Computed values

formula  symmetry  method  volume [Å³ per atom]
TiTa2AlC2  P63/mmc  optPBE-vdW  13.2
NbNi2  P6/mmm  rMS-RPBEl  12.8